Computed values

RuFeVGe in F-43m by r2SCAN meta-GGA -> C_abs/V of a small sphere in water (400–700 nm) 9.3 μm²/μm³, C_abs/V of a small sphere in water (700–1350 nm) 3.5 μm²/μm³